| Formula | Space group | Case | Functional | Remark | Result |
|---|---|---|---|---|---|
| tetragonal ordered In0.25Sc0.25Al0.5N | I-4m2, #119 | - | MACE-MPA-0 (machine-learned potential) | - | minimum optical phonon frequency ω_min at the Γ point (imaginary modes negative) -182.4 cm-1 |
| tetragonal MnInOSe | P4/nmm, #129 | - | DFT (PBEsol) | - | E_f -0.61 eV atom⁻¹ |
| V2AlC MAX phase | P63/mmc | +2.25% biaxial strain in the (10-10) plane | LAK | - | density of states within about 0.2 eV of the Fermi energy 0.548 states/eV per atom |
| cubic PTO | - | - | r2SCAN meta-GGA | doubtful | conduction-band effective mass 0.72 m_e |
| orthorhombic PtCoFe2La2B4 | C222, #21 | +1.5% strain applied along the [001] axis | HSE06 hybrid DFT | - | calculated E_gap 0.00 eV |
| tetragonal SnInCu | P4mm, #99 | pressurized to 4 GPa | WC | - | density of states within about 0.2 eV of the Fermi energy 0.397 states/eV per atom |
| trigonal MoMn2S4Se2 | P3m1, #156 | - | rev-vdW-DF2 | - | E_f -0.61 eV atom⁻¹ |
| cubic CrCs2Br6 | Fm-3m, #225 | +3% [110] uniaxial strain, lateral dimensions fixed | DFT (PBEsol) | - | density of states within about 0.2 eV of the Fermi energy 1.222 states/eV per atom; spin polarization ratio near the Fermi energy 66.16 %; largest atomic spin magnetic moment 2.196 μB; strain energy per atom 1.673 meV atom⁻¹; axial stress under uniaxial loading (tensile positive) 0.495 GPa |
| trigonal Mn2HfCa3O9 | P-3m1, #164 | - | rSCAN | doubtful | conduction-band effective mass 0.61 m_e |
| tetragonal Co8WTiTa2 | P-4m2, #115 | pressurized to 8 GPa | LAK | doubtful | density of states within about 0.4 eV of the Fermi energy 0.877 states/eV per atom; spin polarization ratio near the Fermi energy -3.26 %; largest atomic spin magnetic moment 1.661 μB |
| monoclinic Nb2La5O12 | C2/m, #12 | +1.5% strain applied along the [100] axis | HSE06 hybrid DFT | - | density of states within about 0.4 eV of the Fermi energy 0.075 states/eV per atom |
| Rb2TiWN4 | I-4 | on the lattice of K2TiWN4 | r2SCAN meta-GGA | - | calculated minimum direct energy gap 2.354 eV |
| monoclinic AlCd2AgSe4 | Cm, #8 | -1.5% strain applied along the [100] axis | AM05 | - | calculated minimum direct energy gap 0.313 eV |
| trigonal Pt2ZrSSe5 | P3m1, #156 | - | DFT-LDA | - | calculated E_gap 0.00 eV |
| hexagonal ZrNbN2 | P-6m2, #187 | - | RPA@r2SCAN | - | E_f -1.47 eV atom⁻¹ |
| 211 MAX phase AlTi2C | - | +1% strain applied along the [0001] axis | DFT (PBEsol) | - | density of states within about 0.2 eV of the Fermi energy 0.341 states/eV per atom; strain energy per atom 1.136 meV atom⁻¹; axial stress under uniaxial loading (tensile positive) 2.601 GPa |